First-principles data

SrRbAsS₄ (#11) by r2SCAN+rVV10 -> mean Bader charge (Rb) 0.84 e, mean Bader charge (Sr) 1.56 e, mean Bader charge (As) 1.19 e, mean Bader charge (S) -0.90 e
RuVZr (#74) by DFT (r2SCAN) -> volume 16.3 Å³ per atom
Cu₂UO₁₀As₂ (#12) by r2SCAN+U -> electrons per atom (filled shells, Cu 3d) 9.2, band centre from the valence band top (filled shells, Cu 3d) -3.29 eV, electrons per atom (filled shells, U 6d) 1.7, band centre from the valence band top (filled shells, U 6d) -3.19 eV, electrons per atom (filled shells, U 5f) 2.6, band centre from the valence band top (filled shells, U 5f) -1.60 eV
FrSb₂S₄ (#2) by r2SCAN+rVV10 -> electrons per atom (filled shells, Sb 5s) 1.8, band centre from the valence band top (filled shells, Sb 5s) -8.37 eV, electrons per atom (filled shells, Sb 5p) 2.5, electrons per atom (filled shells, S 3p) 4.6, band centre from the valence band top (filled shells, S 3p) -2.56 eV
SnIn₃Pd₄ (#229) by DFT (r2SCAN) -> quadrupole coupling size (In) 51.6 MHz, highest NQR line (In) 8.61 MHz, field gradient Vzz (Sn) 0.00 ×10²¹ V/m²
AgLuTe₂ (#164) by r2SCAN+rVV10 shifted to the HSE06 gap -> refractive index at 589 nm (across c) 4.29, refractive index at 589 nm (along c) 4.21
AuAgS₃ (#14) by DFT (r2SCAN) -> electron mass (at 5° from c) 0.32 m_e, electron mass (along b) 0.82 m_e, electron mass (at 5° from the normal to the bc plane) 2.2 m_e
PuAgTlS₃ (#63) by DFT (r2SCAN) -> site moments (Ag) -0.04 μB, site moments (Pu) 4.11 μB
ThSiH (#63) by DFT (r2SCAN) -> field gradient Vzz (H) -0.11 ×10²¹ V/m², field gradient's asymmetry (H) 0.01, quadrupole coupling size (H) 0.0078 MHz, highest NQR line (H) 0.0059 MHz
GaNi₂YSi (#129) by DFT (r2SCAN) -> field gradient Vzz (Si) -0.42 ×10²¹ V/m², field gradient's asymmetry (Si) 0.00
TiHfCSe (#160) by DFT (r2SCAN) -> wavelength (dip in reflectance) 480 nm, reflectance (dip in reflectance) 33 %
PuBO₃ (#11) by r2SCAN+U -> sizes of spin moments (with spin-orbit coupling, Pu) 4.29 μB
UScAcO₆ (#163) by DFT (r2SCAN) -> mean Bader charge (Sc) 2.09 e, mean Bader charge (Ac) 2.40 e, mean Bader charge (U) 2.96 e, mean Bader charge (O) -1.24 e
MoSmBa₂O₆ (#2) by r2SCAN+U shifted to the HSE06 gap (remark: 4f levels left out) -> calculated onset above band gap 1.83 eV, onset of direct absorption at 10 per μm 3.12 eV, direct absorption at 589 nm 0.48 per μm, efficiency of an ideal solar cell 0.5 μm thick by direct absorption 11.5 %
PtNiMn₂N (#123) by DFT (r2SCAN) -> states at the Fermi level 0.29 per eV per atom
BaHf₄P₆O₂₄ (#148) by DFT (r2SCAN) -> nearest neighbours (P–O) 1.52 Å, nearest neighbours (Hf–O) 2.02 Å, nearest neighbours (Ba–O) 2.75 Å